Calculated properties

- monoclinic Na2ScCrSe4 (P2/m, no. 10), sulfur substitutional on selenium (S_{Se}) (next to 1 Cr, 3 Na and 2 Sc), 1 of 16 replaced: rMS-RPBEl total spin moment m$_{s}$ of the cell 12 Bohr magnetons, maximum atom-resolved spin moment 3.101 Bohr magnetons
- LiTaCoGa(110) (F$\bar{4}$3m, #216), 6.2-Å-thick slab: r2SCAN+rVV10 specific surface energy 2.45 J/m^2